Simulation summary

Crystal  Symmetry  Functional  Formation energy per atom [eV/atom]
InAl<sub>3</sub>As<sub>2</sub>Sb<sub>2</sub>  R3m, no. 160  hybrid DFT (HSE06)  -0.37
Si5GeSn4  I-4m2  PET-OMat-S (machine-learned potential)  0.14